Simulation summary

Within DD-r2SCAN, a missing oxygen atom next to sulfur on the oxygen site in monoclinic HfO2 [P21/c] (at O sites with 3 Hf neighbors (average 2.08 Å) and 3 Hf neighbors (average 2.08 Å), spin moment 1 μB in the +3 charge state and 0 μB in the +2 charge state, with the +2 charge state in a metastable structure) (remark: it has rearranged away from the named sites; one charge is never the lowest (negative U)) is found to have an offset ΔQ of the potential energy curve minima for charge states +3 and +2 of 2.91 amu^½ Å and a maximum ionic displacement between the +3 and +2 charge states of 0.25 angstrom.
Titanium on the silicon site next to magnesium on the silicon site in beta-Si3N4 (spin magnetic moments of 1 and 0 μB in charge states -1 and -2, respectively) was studied in r²SCAN (remark: from an extrapolated curve; such barriers missed their lab check, and real ones can be far lower), where its E_b,p (classical, CC diagram, q = -2 before capture) equals 0.04 eV and its Marcus hole-capture barrier, q = -2 equals 0.01 eV.
Within rev-vdW-DF2, the band of the symmetric Ru-Si stretch of SiH bonded to three Ru (one mode per cell) at the reacting site after the step SiH3(NiPr2) → SiH3* + NiPr2* on bare Ru(0001) (1.0 nm² cell) (remark: the product may have lower forms) is found to have a mean internuclear distance r of the bonds taking part in the stretch of 2.348 angstrom.
Si2H6 adsorbed on fluorinated bixbyite In2O3(111), with 3.4 bridging F per nm² (coverage 0.56 per nm², intact) was studied in HSE06-D3//r2SCAN+rVV10 (remark: not checked against measurements; at best metastable, as a reacted form is lower in r2SCAN+rVV10; a bond of the surface opens), where its adsorption energy, negative when adsorption is favourable equals -0.91 eV.
Within LAK on r2SCAN geometries, a Zn atom (bonded to 4 O; 3.62 Å from the defect) at an O vacancy (charge 0; the missing O was bonded to 1 In and 2 Zn; nearest metals Zn at 1.6 Å, Zn at 1.6 Å, In at 1.9 Å, Zn at 3.3 Å and Zn at 3.4 Å) in amorphous oxide of In and Zn in the atomic ratio 1:2 (remark: such values missed their lab check; a learned potential made the glass) is found to have a ⁶⁷Zn NMR quadrupolar coupling parameter C_Q of 16.6 MHz.
Within LAK on r2SCAN geometries, an O atom (bonded to 2 In and 1 Ga; 2.68 Å from the defect) at interstitial H (charge -1; as H on metal; nearest metals Ga at 1.5 Å, Ga at 1.7 Å, Ga at 2.9 Å, In at 3.0 Å and In at 3.3 Å) in amorphous oxide of In and Ga in the atomic ratio 1:1 (remark: such values missed their lab check; a learned potential made the glass; usually not the lowest form at this charge) is found to have a ¹⁷O quadrupolar coupling constant C_Q of 3.86 MHz.
Within ωB97X-D3(BJ), gaseous Si(OH)3(cyclo[NCHCHCHCH]) is found to have a μ_tot of 1.77 D.
Within r2SCAN+rVV10//rev-vdW-DF2, the reaction CH2CH* → CH2C* + H* on Al-terminated NiAl(100) (remark: the same calculation in rev-vdW-DF2 missed its lab check) is found to have a forward activation barrier from the adsorbed reactant of 1.47 eV.
the reaction CuH* → Cu* + H* on Al/Cu-terminated η2-CuAl(001) (axes b < c < a) was studied in RPBE//rev-vdW-DF2, where its forward activation barrier from the adsorbed reactant equals 1.05 eV.
solid Ce(dmap)4 (crystal type: molecular, space group: P6122, formula units per primitive cell: 6) was studied in r2SCAN+rVV10//rev-vdW-DF2 (remark: the same calculation in rev-vdW-DF2 missed its lab check on differences between like compounds), where its electronic sublimation energy (no vibrational corrections) equals 139.2 kJ mol⁻¹ and its sublimation enthalpy at 298 K from the static energy with a −2RT correction equals 134.3 kJ mol⁻¹.
Si-Si bond cleavage in SiF3-SiH2F (a cluster model of silicon) by F⁻ in aqueous solution (with 3 extra explicit water molecules and 1 M etchant, via an associative route) was studied in ωB97M-V/SMD//B3LYP-D4 (remark: this method missed its lab check; no saddle was found, so a constrained structure stands in for it), where its electronic energy change from the separated reactants to the first transition state (forming the Si-F bond) equals -41.0 kJ mol⁻¹ and its electronic energy of the third transition state relative to the separated reactants (Si-Si breaks) equals -39.1 kJ/mol.
Zn2SnO4 (P4122) with Sb on 12.5% of the Zn sites (3.1×10²¹ cm⁻³) (periodic array of neutral dopants, site beside 4 O, at the undoped r2SCAN lattice, site symmetry 2, no spin-orbit coupling) was studied in LAK on r2SCAN geometries (remark: not checked against measurements; its carriers are neither clearly free nor bound), where its ΔE_V on doping (host-core aligned) equals -0.072 eV, its spectral weight P_Km(k) of the valence band edge state equals 86 % and its fraction of the valence band edge state on antimony equals 0.5 %.
the encounter complex for gas-phase conversion of InH2F and AlH3 into InH3 and AlH2F by ligand exchange (multiplicity = 1) was studied in PW6B95-D3(BJ)//ωB97X-D3(BJ) (remark: not checked against measurements), where its ΔH(298 K) relative to separated reactants equals -95.2 kJ mol⁻¹.
Within transition-state theory on rev-vdW-DF2//r2SCAN+rVV10, the reaction O-Cu(dmap)* + H2 → O-CuH* + Hdmap (co-reactant's ligand exchange; following O-H* + Cu(dmap)2 → O-Cu(dmap)* + Hdmap; the grafted Cu is bonded to one O and one OH of the surface; dmap = 1-dimethylamino-2-propoxo) on α-cristobalite SiO2(101) with single silanols (one OH per surface Si) at 4.9 per nm² (1.63 nm² surface cell) (remark: r2SCAN+rVV10 missed its lab check on barriers; the products lie above the transition state; the reference surface relaxed to a lower form) is found to have a decadic logarithm of the rate per available site in 1/s, from the gas phase over the barrier, at 1 Torr and 100 °C of -10.8, a decadic logarithm of the rate per available site in 1/s, from the gas phase over the barrier, at 1 Torr and 200 °C of -7.6, a decadic logarithm of the rate per available site in 1/s, from the gas phase over the barrier, at 1 Torr and 300 °C of -5.6 and a decadic logarithm of the rate per available site in 1/s, from the gas phase over the barrier, at 1 Torr and 400 °C of -4.1.
Within r2SCAN-D4/SMD//B3LYP-D4, Si–N bond cleavage by HF together with H3O⁺ in the silicon nitride cluster model SiF3-NHSiF3 in aqueous solution (explicit solvation by 3 extra waters, 1 molar etchant in preassociated form, associative channel) (remark: this method missed its lab check; the change with temperature is unreliable; rough, as its top isn't a saddle; ωB97M-V's Si-N barriers are far below those from measured etch rates) is found to have a log10 of the per-bond transition state theory rate in s⁻¹ at 80 °C with 1 M preformed etchant complex of 7.2.
a lone Co ad-atom on Ta(100) was studied in RPBE (remark: the same calculation in r2SCAN+rVV10 missed its lab check on metal adatoms), where its adsorption energy relative to the free atom (negative = bound) equals -4.770 eV.
Platinum on the silicon site in β-SiC (3C polytype, charge 0, spin 1, about Cs symmetry, nucleus: Pt with 4 C at 2.04 to 2.05 Å, part of the defect and with the most spin) was studied in PBEsol on HSE06 geometries (remark: transition-metal guests' couplings missed their lab check; the ground state is unsure; much of the isotropic part may be the PAW potential's error; the orbital term is left out, and may be large), where its average of the three principal values of the ¹⁹⁵Pt hyperfine tensor equals -212 MHz.
a single Mo adatom on Cu(111) with Cr in a quarter of its top layer was studied in PBEsol (remark: the same calculation in r2SCAN+rVV10 missed its lab check on metal adatoms; functionals disagree on its spin; the added element's arrangement is assumed), where its adsorption energy relative to the free atom (negative = bound) equals -4.895 eV.
Within PBEsol, a lone Fe ad-atom on Pd(111) is found to have a nearest-neighbour distance to Pd at the preferred adsorption site of 2.34 angstrom, a Δz from the clean surface's topmost atom, at the most stable binding site of 1.66 angstrom, a QTAIM (Bader) charge at the minimum-energy site of 0.61 e, a magnitude of the Hirshfeld atomic spin population N↑ − N↓ of the adatom at the minimum-energy site of 3.59 μB and a hcp versus fcc hollow energy difference, hcp minus fcc of -0.048 eV.
Al on Si's site next to a vacancy of O in ZrSiO4 [I41/amd] (charge 0, spin 1/2, about Cs symmetry, nucleus: Zr with 8 O at 2.12 to 2.28 Å, 3.63 Å from the atom with the most spin) was studied in r2SCAN on HSE06 geometries (remark: the isotropic part lacks core polarization; in a test radical the isotropic part was over 25% off the all-electron value), where its axial hyperfine parameter b of ⁹¹Zr (defined by A∥ = a + 2b) equals -1.60 MHz.
H interstitial in amorphous In-Mg-O (In:Mg = 5:1) (model 3 (145 atoms/cell)) was studied in HSE06 + transition-state theory with r2SCAN prefactors (remark: a learned potential made the glass; the activation energy is too high, to judge by measurements on In-Ga-Zn oxides), where its effective activation energy of defect diffusion, charge state +1, 100 to 400 °C equals 1.28 eV and its log10 of the diffusion pre-exponential factor D_0 in cm²/s, charge state +1, 100 to 400 °C equals -1.3.
An In atom (bonded to 6 O; 3.68 Å from the defect) at an O vacancy holding one H (charge +1; as H on metal; the missing O was bonded to 1 In and 2 Zn; nearest metals Zn at 1.8 Å, Zn at 1.9 Å, In at 2.0 Å, In at 3.2 Å and In at 3.7 Å) in amorphous oxide of In and Zn in the atomic ratio 5:1 was studied in r²SCAN (remark: such values missed their lab check, which had only other elements; a learned potential made the glass), where its ¹¹⁵In quadrupolar coupling constant C_Q equals -230 MHz and its EFG asymmetry parameter η equals 0.87.
Within rev-vdW-DF2 with HSE06 band edges, zinc on the gallium site in cubic ordered Ga0.75Al0.25P [P-43m] (ordered compound, μ_i set to the pure elements) (remark: not checked against measurements) is found to have a formation energy with the Fermi level at midgap of 0.33 eV and a lowest-formation-energy charge state at midgap of -1 e.
Within HSE06, O vacancy with 2 added H atoms near the amorphous Al2O3/amorphous SiO2 interface (d_int = 0.5 Å (in a-SiO2, from interface #1)) (remark: one site in one model; the passivant doesn't stay bonded at the defect; this method missed its lab check) is found to have an isotropic part of the 29Si hyperfine tensor at the atom with the largest spin, charge state +1 of -705.2 MHz.
Within PBEsol, the band of the symmetric Pt-C stretch of CH3 bonded to Pt (one mode per cell) at the reacting site after the step Pt(MeCp)Me3 → Pt(MeCp)Me2* + Me* on bare Ir(111) (1.0 nm² cell) (remark: not checked against measurements; other bonds also changed, which the equation doesn't show; the product may have lower forms) is found to have a surface-normal component of the infrared intensity per cell of 0.1 km/mol.
a Si dangling bond (backed by three C) with N in place of the Si near the interface of nitrided SiO2 on the polar faces of 4H-SiC (0.7 Å into the 4H-SiC from interface 1, the Si face, (0001), of 4H-SiC against nitrided SiO2) was studied in r²SCAN (remark: one site in one model; one charge is only metastable; the same calculation in HSE06 missed its lab check), where its +2/+1 CTL referenced to the 4H-SiC VBM equals -0.39 eV and its -1/-2 CTL referenced to the 4H-SiC VBM equals 2.93 eV.
Within HSE06, nitrogen on the oxygen site next to aluminum on the magnesium site in periclase (MgO) (charge state +1, total spin 1/2, approximate point group C2v) is found to have a total net spin on aluminum atoms of -0.01 electrons, a total net spin on magnesium atoms of 0.06 electrons, a total net spin on nitrogen atoms of 0.78 electrons and a total net spin on oxygen atoms of 0.16 electrons.
The reaction Ba(NH3)2* + 2 F* → Ba vacancy + BaF2(NH3)2(g) at a top Ba atom (originally bonded to 7 F) on BaF2(111) facet (1.48 nm² surface cell) was studied in HSE06-D3(BJ)//r2SCAN+rVV10 (remark: not checked against measurements), where its desorption energy (E_des) of the etch product equals 5.40 eV.
A free-standing 1.51 nm diameter [001] nanowire of TiSi2 [Cmcm] (45 atoms per repeat, as Ti15Si30, 300 K, current along the wire) was studied in RPBE on rescaled r2SCAN geometries (remark: not checked against measurements), where its ballistic conductance at E − E_F = -0.2 eV equals 7.06 G₀, its ballistic conductance at E − E_F = -0.1 eV equals 7.06 G₀, its ballistic conductance at E − E_F = +0.1 eV equals 7.23 G₀ and its ballistic conductance at E − E_F = +0.2 eV equals 9.67 G₀.
The reaction O(g) → O(surface) on initially clean ZrN(100) after adsorption of 2.4 O atoms per nm² (0.84 nm² surface cell) was studied in RPBE//r2SCAN+rVV10 (remark: not checked against measurements; a rebuilt layer, which a real surface needn't reach), where its coverage-averaged reaction energy, 0 → this coverage equals -5.98 eV.
Within DD-PBE0 on HSE06 geometries, Ga on As's site next to interstitial H in zinc-blende GaAs [F-43m] (charge 0, spin 1/2, about Cs symmetry, nucleus: Ga with 3 As at 2.43 to 2.45 Å, 1 Ga at 2.57 Å and 1 H at 2.74 Å, 2.57 Å from the atom with the most spin) is found to have a spin density integrated over the atom's Voronoi cell of 0.181 electrons.
Within optB86b-vdW on r2SCAN geometries, vacancy-mediated migration of rhodium in tetragonal Ti2N [P42/mnm] (substituting for Ti, as a complex with a vacant Ti site) (remark: not checked against measurements) is found to have a solute–vacancy binding energy (positive = attractive) of 0.53 eV.